Computed values

1. As2OS2 (space group P21/c), (010) surface, against: water: HSE06, as a correction to r2SCAN+rVV10 ionization energy I from DFT-HSE06 6.41 eV, depth of the HSE06 conduction band minimum below the vacuum level 3.16 eV
2. Gd2GaAlO6 (space group P21/c), (010) surface, against: GaN: HSE06, as a correction to r2SCAN ionization energy I from DFT-HSE06 7.70 eV, depth of the HSE06 conduction band minimum below the vacuum level 0.88 eV